cubic Cs$_2$InBiBr$_6$ in Fm$\bar{3}$m, no. 225; TPSS; calculated band-gap energy: 0.97 eV
rhombohedral Sn$_3$Ge$_{12}$Si in R3m, no. 160, biaxially strained by +1.6% in the (0001) plane, cell otherwise fixed; HSE; calculated band-gap energy: 0.00 eV
rhombohedral GeBi$_2$Se$_2$Te$_2$ in R$\bar{3}$m, no. 166, pressurized to 2 GPa; GGA-PBEsol; calculated band-gap energy: 0.00 eV
hexagonal HgScAu in P$\bar{6}$2m, no. 189; r2SCAN+SOC; calculated band-gap energy: 0.00 eV
monoclinic Cu$_4$In$_3$Bi in C2/c, no. 15; r2SCAN+SOC; calculated band-gap energy: 0.00 eV
YInHf2O7 in Imma, on the lattice of YInIr2O7; BLYP; calculated band-gap energy: 1.51 eV
monoclinic Mg$_8$SnSi$_3$O$_{16}$ in Pm, no. 6; PBEsol+U; calculated band-gap energy: 3.55 eV
rhombohedral CaRhCl$_6$ in R$\bar{3}$, no. 148; OFR2; calculated band-gap energy: 0.00 eV
trigonal Mo$_2$SSe$_2$Te in P3m1, no. 156, biaxially strained by +3% in the (0001) plane, cell otherwise fixed; HSE; calculated band-gap energy: 0.39 eV
trigonal GeSi$_2$ in P$\bar{3}$m1, no. 164, biaxially strained by +2.4% in the (0001) plane; r2SCAN0; calculated band-gap energy: 1.52 eV
orthorhombic CuInTe$_2$ in Pmn2$_1$, no. 31, biaxially strained by -3% in the (001) plane; DFT-LDA; calculated band-gap energy: 0.00 eV; vs experiment: unstrained CuInTe2 (chalcopyrite, I-42d): band gap = 0.95 eV (298 K)
orthorhombic Pd$_3$Ag$_2$Sb in Cmmm, no. 65; HSE; calculated band-gap energy: 0.00 eV
monoclinic YAlCl$_6$ in C2, no. 5; HSE06+D3; calculated band-gap energy: 5.99 eV
orthorhombic YCo in Cmcm, no. 63; HSE; calculated band-gap energy: 0.00 eV
hexagonal Zr$_4$SnC$_2$Se in P$\bar{6}$m2, no. 187; DFT-LDA; calculated band-gap energy: 0.00 eV
Hg2ZnTe3 in I4/mmm; HSEsol; calculated band-gap energy: 0.00 eV